Computed values

With PBEsol+DMFT, we obtain for monoclinic TiCrNb2C4 (titanium chromium niobium carbide) (C2/m) a maximum long-time d-shell magnetic moment in the paramagnetic phase of 1.116 Bohr magnetons, a highest instantaneous on-site magnetic moment of the d electrons of 2.152 Bohr magnetons and a quasiparticle mass renormalisation of 1.950.
Calculations on trigonal ordered Mg0.5Hg0.5S (P3m1) with rMS-RPBEl yield an average electron effective mass of 0.14 m₀.
With PBEsol, we obtain for trigonal CdHgZn4S6 (cadmium mercury zinc sulfide) (P3m1) a harmonic average of the effective mass of holes over crystal directions of 0.453 m₀.
With EAM (force field), we obtain for Fe2Co2Pd3 (R3m) a modulus of rigidity (Hill average) of 54.59 GPa, a polycrystalline Young's modulus (Hill) of 148.1 GPa, a second-order elastic constant C11 of 272.3 GPa, a second-order elastic constant C12 of 137.3 GPa, a second-order elastic constant C13 of 113.1 GPa and a second-order elastic constant C33 of 276.1 GPa.